{"compound": "(0 1 0) AgZnInSe3 surface", "space_group": "Cm, #8", "system": "thickness t = 8.3 Å", "method": "GGA-PBEsol", "surface energy [J/m2]": 0.32}